At the r²SCAN level, interstitial H in TiB2 in P6/mmm (most stable site, H next to 1 B and 3 Ti) shows a nearest H–B separation of 1.41 Å, a nearest H–Ti separation of 1.80 Å and a d(H–nearest ideal B site) of 1.38 Å.

According to r²SCAN, H migration by the interstitial mechanism in TaB2 in P6/mmm (at the highest saddle for diffusion within the (001) plane, H next to 2 B) (remark: the real crystal is probably full of vacancies, unlike this ideal one) has a nearest H–B separation of 1.34 Å, a d(H–nearest ideal B site) of 1.23 Å and a site-to-site distance d for the H jump of 1.15 Å.